When the reaction SiH2(g) + Cl* → SiH2Cl* (insertion in a surface bond) at a surface Sn atom next to Ge on Cl-covered Ge(001)-2×1 (2.56 nm² cell) is calculated with transition-state theory on ωB97M-V//r2SCAN+rVV10 with a CCSD(T) cluster correction (remark: not checked against measurements; a lower path may exist), the log10 k (s⁻¹) for barrier crossing from the adsorbed state, 300 °C is 10.8, the log10 k (s⁻¹) for barrier crossing from the adsorbed state, 400 °C is 11.0 and the log10 k (s⁻¹) for barrier crossing from the adsorbed state, 500 °C is 11.1.
When the reaction Co(tmeda)Cl2* → CoCl2* + tmeda* on Co/Si-terminated CoSi(100) precovered with 14.1 Si per nm² (1.56 nm² cell, tmeda: tetramethylethylenediamine) is calculated with harmonic transition-state theory on optB88-vdW//rev-vdW-DF2 (remark: the same calculation in rev-vdW-DF2 missed its lab check on clean surfaces' barriers; the surface itself rearranges; an adsorbed state may be short-lived; a lower path, on which other bonds change too, may exist; only an estimate, as no saddle converged; may be too fast, as any rise to the separated fragments isn't counted; further bonds break past the saddle), the log10 k_fwd (s⁻¹) at 200 °C is 7.5, the log10 k_fwd (s⁻¹) at 300 °C is 8.6 and the log10 k_fwd (s⁻¹) at 400 °C is 9.4.
When a surface O atom (bonded to Si, and to Ti of the adsorbate; 0.2 Å below the adsorbate-free surface's top heavy atom) beside the adsorbed product of the step O-Ti(C5Me5)(OMe)2* + O3 → O-Ti(OMe)2(C5Me5O3)* (earlier: Ti(C5Me5)(OMe)3 binds at O-H and loses OMe as MeOH) on α-cristobalite SiO2(101) with 4.9 single silanols per nm² (coverage 0.61 per nm²) is calculated with r2SCAN ΔSCF on r2SCAN+rVV10 geometries (remark: its lab check passed, but had no case like this; the product may have lower forms), the O 1s BE (vs. E_vac of the adsorbate-free surface, one-point calibration to experiment) is 536.86 eV, the O 1s BE shift from the substrate signal is -1.11 eV, the O 1s XPS shift due to initial-state effects, measured from the substrate's own peak is -0.12 eV and the final-state component of the O 1s CLS (referenced to the substrate line) is -0.99 eV.
We ran r2SCAN+rVV10 on a C atom (in a molecule with no bond to the surface; bonded to 2 H, C and Ga; one of 3 alike) of intact adsorbed GaEt3 on Ru(0001) slab with H adatoms in threefold fcc sites at full monolayer coverage (adsorption density 0.99 nm⁻²) and found that its C–H bond length is 1.10 Å, its d_C-C is 1.53 Å, its C–Ga bond length is 1.98 Å and its vertical distance above the highest heavy atom of the adsorbate-free surface is 3.9 Å.
We ran HSE06 on a substitutional C impurity at the O site in monoclinic zirconium(IV) oxide (space group P2₁/c) (at the O site with 3 Zr neighbors (average distance 2.09 Å), spin moment 2 μB in the +2 charge state and 1 μB in the +1 charge state, with the +2 charge state in a metastable structure) (remark: one charge is never the lowest (negative U); such energies were too low in their lab check) and found that its classical (Franck-Condon) emission energy for radiative electron capture at charge +2 is 1.57 eV and its vertical absorption energy for exciting an electron from the defect at charge +1 to the conduction band is 3.54 eV.
When Mo((CH3)3CN)2(N(CH3)2)2 adsorbed on Mo(110) precovered with 5.7 CH3 per nm² (1.75 nm² cell) is calculated with rev-vdW-DF2, the net Bader charge of the adsorbate is -0.04 e, the adsorbate-induced work function change is -0.15 eV and the maximum harmonic vibrational wavenumber of the adsorbate is 3039 cm^-1.
We ran rev-vdW-DF2 on the reaction Cu(hfac)(cod)* → Cu(CF3C(O)CC(CF3)O)(cod)* + H* on Al-terminated θ-CuAl2(001) precovered with 1.6 hfac per nm² (1.83 nm² cell, cod: 1,5-cyclooctadiene, hfac: hexafluoroacetylacetonate) (remark: the surface itself rearranges; the layer rearranges into a higher form than its reference, and a lower one may exist) and found that its length of the breaking C-H bond in the transition state is 1.72 Å, its ν‡ (magnitude of the imaginary frequency, fixed slab) is 952 cm^-1, its q_ads(TS), net Bader charge is -3.44 e and its zero-point vibrational energy correction to the forward reaction barrier is -0.23 eV.
We ran HSE06 on a substitutional Ni impurity at the Hf site in hafnon (hafnium(IV) silicate) (charge 0, spin 1, about C1 symmetry, nucleus: Si with 4 O at 1.61 to 1.64 Å, 3.58 Å from the atom with the most spin) (remark: the isotropic part lacks core polarization) and found that its smallest-magnitude principal value of the ²⁹Si hyperfine tensor is -4.57 MHz, its ²⁹Si A-tensor principal component of second-largest magnitude is -4.63 MHz and its ²⁹Si HF tensor principal value A_ii (largest in magnitude) is -6.86 MHz.